## bare (110)-oriented tungsten surface, ordered monolayer of C6H6O (R-OH → RO* + ½ H2, R = phenyl)
optB88-vdW on rev-vdW-DF2 geometries results
remark: this kind of calculation missed its lab check; at one density or more, a ring has leant over, and binds through its carbons
grafting density σ with minimum energy per molecule (σ = 3.54, 4.04 or 4.72): 4.04 molecules/nm²

## supported Ni6 cluster on the bare (10-10) facet of ZnO in the wurtzite (B4) structure, lowest total energy among the structures sampled, no cluster-surface reaction
PBEsol results
remark: the same calculation in r2SCAN+rVV10 missed its lab check; rests on an intact structure that is metastable against reacting with the surface
energy cost of dividing into two surface-bound clusters with 3 and 3 atoms: 1.44 eV

## indium(III) nitride, Si_In, defects of charge +1 at 1 × 10²⁰ cm⁻³, no scattering by free electrons or holes
PBEsol (partly with r2SCAN force constants) + T-matrix and Boltzmann transport results
remark: the same calculation in r2SCAN missed its lab check on dopants that give free carriers; the defect's scattering is probably a little low; the host's gap nearly or wholly closes in this functional
average phonon-defect scattering rate at 0.5 THz due to force-constant changes only: 0.013 ns⁻¹
average phonon-defect scattering rate at 1 THz due to force-constant changes only: 0.20 ns⁻¹
average phonon-defect scattering rate at 1.5 THz due to force-constant changes only: 1.2 ns⁻¹
average phonon-defect scattering rate at 2 THz due to force-constant changes only: 4.6 ns⁻¹
average phonon-defect scattering rate at 3 THz due to force-constant changes only: 34 ns⁻¹
average phonon-defect scattering rate at 4 THz due to force-constant changes only: 53 ns⁻¹

## MgO (Fm-3m), B on Mg's site next to a vacancy of O, charge +3
r2SCAN results
mean QTAIM charge q(O) of 2 atoms 1.7 Å from the centre of the defect: -1.67 e
mean QTAIM charge q(Mg) of 2 atoms 2.4 Å from the centre of the defect: 1.65 e
mean QTAIM charge q(O) of 3 atoms 2.6 Å from the centre of the defect: -1.64 e
O Bader charge (one atom, 2.8 Å from the defect center): -1.66 e
mean QTAIM charge q(Mg) of 3 atoms 2.9 Å from the centre of the defect: 1.65 e
O Bader charge (one atom, 3.2 Å from the defect center): -1.66 e

## reaction of ZrHCl3 with H2 to form ZrH2Cl2 and HCl in the gas phase
collision-limit rate theory on ωB97M-V//ωB97X-D3(BJ) results
remark: this method missed its lab check on rates; no saddle was found, and the real rate may be far lower
log10 of an upper bound on the fraction of collisions that lead to reaction at 100 °C in the high-pressure limit: -26.5
log10 of an upper bound on the fraction of collisions that lead to reaction at 200 °C in the high-pressure limit: -20.7
log10 of an upper bound on the fraction of collisions that lead to reaction at 300 °C in the high-pressure limit: -16.9
log10 of an upper bound on the fraction of collisions that lead to reaction at 400 °C in the high-pressure limit: -14.3

## 4H-carborundum, Cl_C–Si_C pair, 4H polytype, charge +1, on the C site with 4 Si at 1.88 to 1.90 Å and the C site with 4 Si at 1.89 Å, atom: Si with 4 Si at 2.13 to 2.17 Å, part of the defect
r2SCAN ΔSCF results
remark: such values missed their lab check; the frozen core may make Si's shifts 10 to 20% too large
Si 2p binding energy minus its site-averaged value in the defect-free lattice: -2.49 eV
initial-state Si 2p binding-energy shift with respect to the Si site average in the pristine crystal: -2.19 eV
final-state contribution to the Si 2p core-level shift relative to the average over Si sites in the perfect crystal: -0.30 eV

## the reaction HN(CH3)2* → N(CH3)2* + H* on Ni/Si-terminated NiSi(010) (axes b < a < c)
harmonic transition-state theory on rev-vdW-DF2 results
remark: this method missed its lab check on barriers
log10 of the forward rate coefficient in s⁻¹ at 200 °C: 8.4
log10 of the forward rate coefficient in s⁻¹ at 300 °C: 9.2
log10 of the forward rate coefficient in s⁻¹ at 400 °C: 9.8
log10 of the reverse reaction rate per site in s⁻¹ at unit coverages and 300 °C: 6.5
base-10 logarithm of the reactive sticking coefficient at 300 °C: 0.0

## In2O3(111) (bixbyite, hydroxylated, bridging OH: 3.4 nm⁻²), Ta atom (in C8H24N4Ta; bonded to 4 N, and to O of the surface) of the adsorbed product of the step O-H* + Ta(NMe2)5 → O-Ta(NMe2)4* + HNMe2, coverage = 0.56/nm2
HSE06 ΔSCF on r2SCAN+rVV10 geometries results
remark: not checked against measurements; the product may have lower forms; less sure for a transition metal in a compound
Ta 4f7/2 BE shift referenced to Ta bonded to 5 N in the free pentakis(dimethylamino)tantalum molecule: -0.01 eV

## a-InGaO (In:Ga = 1:2), Ga atom (bonded to 5 O at 1.85 to 2.11 Å) (the lower in coupling of 2 such), defect-free, melt-quenched sample 3
HSE06 on r2SCAN geometries results
remark: such values missed their lab check; a learned potential made the glass
⁷¹Ga C_Q: -15.5 MHz

## glassy Ga2O3, O atom (bonded to 3 Ga; 3.74 Å from the defect) at interstitial H (charge +1; as a hydroxyl; nearest metals Ga at 2.4 Å, Ga at 2.5 Å, Ga at 2.7 Å, Ga at 3.0 Å and Ga at 3.5 Å)
LAK on r2SCAN geometries results
remark: such values missed their lab check; a learned potential made the glass; includes a lasting rearrangement of the glass
oxygen-17 quadrupolar coupling C_Q: 2.61 MHz

## α-cristobalite SiO2(101) with 4.9 single silanols per nm², band of the bend of OH bonded to Si (mixed with the Si-O stretch of OH bonded to Si; the higher in wavenumber of 2 such; one mode per cell) at the reacting site after the step Hf-O-H* + SiCl4 → Hf-O-SiCl3* + HCl (earlier: HfCl4 binds at O-H and loses Cl as HCl, then H2O replaces the grafted group's Cl with OH, releasing HCl (three times)), 1.6 nm² cell
r2SCAN+rVV10 results
remark: such values missed their lab check in r2SCAN+rVV10; the product may have lower forms
harmonic vibrational wavenumber ν̃: 1029 cm⁻¹

## the gas-phase ligand exchange TaF5 + SiCl(CH3)3 → TaClF4 + SiF(CH3)3
PW6B95-D3(BJ)//ωB97X-D3(BJ) results
remark: not checked against measurements
activation enthalpy at 298 K relative to the separated reactants on the singlet surface: 23.9 kJ mol⁻¹